We ran PBEsol on Pb2ZrSnO6 (Cm) and found that its hole mass (harmonic mean over directions) is 0.656 m_e and its energy relative to the P4mm structure is -6.81 meV/atom.

We ran PBE on CdIn2Se2Te2 (Aem2) (remark: doubtful) and found that its hole mass (harmonic mean over directions) is 0.200 m_e.

We ran mBJ on YCu2GaO4 (P-3m1) and found that its hole mass (harmonic mean over directions) is 4.902 m_e.

We ran PBE+D3 on BaGaLiP<sub>2</sub> (I-4m2) (uniaxial [001] strain of -1%) and found that its hole mass (harmonic mean over directions) is 0.253 m_e, its energy relative to the unstrained cell is 0.556 meV/atom and its uniaxial stress, positive in tension is -0.802 GPa.

We ran r2SCAN+rVV10 on Mo<sub>3</sub>S<sub>3</sub>Te<sub>5</sub>W (Cm) and found that its hole mass (harmonic mean over directions) is 1.906 m_e.

When ordered W<sub>0.5</sub>Mo<sub>0.5</sub>O<sub>3</sub> (P2<sub>1</sub>/m) is calculated with rev-vdW-DF2, the hole mass (harmonic mean over directions) is 1.769 m_e.

When Cd<sub>2</sub>Mg<sub>3</sub>S<sub>8</sub>Zn<sub>3</sub> (Cmm2) (using the Mg<sub>3</sub>Cd<sub>2</sub>Zn<sub>3</sub>Se<sub>8</sub> cell parameters) is calculated with PBE+D3(BJ), the hole mass (harmonic mean over directions) is 0.463 m_e.

When AlInO<sub>3</sub> (R-3c) is calculated with PBEsol, the hole mass (harmonic mean over directions) is 1.959 m_e, the shear modulus (Hill average) is 76.41 GPa, the Young's modulus (Hill average) is 202.9 GPa, the elastic constant C13 is 95.46 GPa and the elastic constant C33 is 304.4 GPa.

When SnSi4C5 (R3m) (+3% uniaxial strain along [11-20]) is calculated with PBEsol, the hole mass (harmonic mean over directions) is 0.595 m_e, the energy relative to the unstrained cell is 11.66 meV/atom and the uniaxial stress, positive in tension is 10.77 GPa.

When In3GaSe4 (P3m1) is calculated with PBE+D3(BJ), the hole mass (harmonic mean over directions) is 0.122 m_e, the shear modulus (Hill average) is 14.93 GPa, the Young's modulus (Hill average) is 37.90 GPa, the elastic constant C11 is 67.41 GPa and the elastic constant C12 is 21.12 GPa.

When CdSeTeZn (Pm) ((001) in-plane biaxial strain of +2%, no out-of-plane cell relaxation) is calculated with PBE, the hole mass (harmonic mean over directions) is 0.162 m_e and the mean in-plane stress, positive in tension is 1.805 GPa.

We ran PBE on GaN<sub>4</sub>Sc<sub>2</sub>Y (P4/mmm) and found that its hole mass (harmonic mean over directions) is 0.341 m_e.

When ordered PbS<sub>0.25</sub>Se<sub>0.75</sub> (Pmm2) is calculated with rev-vdW-DF2 (remark: doubtful), the hole mass (harmonic mean over directions) is 0.124 m_e.

We ran PBE on AlBN<sub>4</sub>Y<sub>2</sub> (Pm) and found that its hole mass (harmonic mean over directions) is 1.538 m_e.

We ran revTPSS on Cd<sub>5</sub>S<sub>4</sub>Se<sub>4</sub>Zn<sub>3</sub> (Cm) and found that its hole mass (harmonic mean over directions) is 0.285 m_e.

We ran optB88-vdW on FeNaO<sub>6</sub>Sn<sub>2</sub> (C2/c) (remark: not the ground state; doubtful) and found that its hole mass (harmonic mean over directions) is 1.804 m_e.

When hexagonal lithium peroxide (-1.5% (0001) biaxial strain) is calculated with r2SCAN (remark: doubtful), the hole mass (harmonic mean over directions) is 2.676 m_e.

When LiNaNbSe<sub>6</sub>Ta (R3) is calculated with PBE, the hole mass (harmonic mean over directions) is 0.593 m_e.

When NbO<sub>5</sub>Ta (Pmc2<sub>1</sub>) (+3% (010) biaxial strain) is calculated with PBE (remark: doubtful), the hole mass (harmonic mean over directions) is 5.513 m_e.

When ordered Sc<sub>0.8</sub>In<sub>0.2</sub>N (Immm) (uniaxial [001] strain of +2.4%) is calculated with GLLB-SC, the hole mass (harmonic mean over directions) is 0.534 m_e.

When Ge<sub>2</sub>Sc<sub>2</sub>Te<sub>5</sub> (P-3m1) (-0.5% (11-20) biaxial strain) is calculated with rev-vdW-DF2 (remark: doubtful), the hole mass (harmonic mean over directions) is 0.927 m_e.

When CdZnS2 (P3m1) (+3% uniaxial strain along [11-20], other dimensions held) is calculated with PBEsol, the hole mass (harmonic mean over directions) is 0.355 m_e.

When Al<sub>2</sub>InN<sub>8</sub>Sc<sub>5</sub> (I-4m2) is calculated with PBEsol, the hole mass (harmonic mean over directions) is 2.248 m_e.

When WMoS4 (R3m) (+0.75% biaxial strain in the (0001) plane) is calculated with GFN1-xTB (tight binding) (remark: doubtful: it relaxed to a cell whose proportions differ from the given one's by over 8%), the hole mass (harmonic mean over directions) is 0.634 m_e, the energy relative to the unstrained cell is 1.272 meV/atom and the mean in-plane stress, positive in tension is 1.580 GPa.

When PbSb<sub>2</sub>O<sub>6</sub> (lead metaantimonate) (P-31m) (+1.6% (10-10) biaxial strain) is calculated with r2SCAN+rVV10+SOC, the hole mass (harmonic mean over directions) is 0.669 m_e, the energy relative to the unstrained cell is 3.856 meV/atom and the mean in-plane stress, positive in tension is 2.623 GPa.

When CsAgCl2 (Cmcm) is calculated with optB88-vdW, the hole mass (harmonic mean over directions) is 1.414 m_e.

When GeHfIn<sub>2</sub>O<sub>7</sub> (Cm) is calculated with PBEsol (remark: doubtful), the hole mass (harmonic mean over directions) is 3.464 m_e.

When ordered Hf<sub>0.5</sub>Ti<sub>0.5</sub>O<sub>2</sub> (R-3m) is calculated with WC, the hole mass (harmonic mean over directions) is 0.644 m_e.

When BaMgO<sub>7</sub>Te<sub>2</sub> (Ama2) (+3% [100] uniaxial strain, lateral dimensions fixed) is calculated with PBEsol (remark: doubtful), the hole mass (harmonic mean over directions) is 2.034 m_e.

We ran WC on Ba<sub>2</sub>O<sub>6</sub>SiTi (Fm-3m) (remark: doubtful) and found that its hole mass (harmonic mean over directions) is 1.201 m_e.

We ran PBE on MgCdZnO3 (P3m1) (remark: doubtful) and found that its hole mass (harmonic mean over directions) is 1.116 m_e.

When Al<sub>2</sub>LaLuO<sub>6</sub> (I-42m) (-2% (001) biaxial strain) is calculated with PBE+D4, the hole mass (harmonic mean over directions) is 0.928 m_e.